Computed values

QSGW gives CdInGaGeN4 (space group Pc) a smallest direct gap from quasiparticle self-consistent GW of 2.62 eV.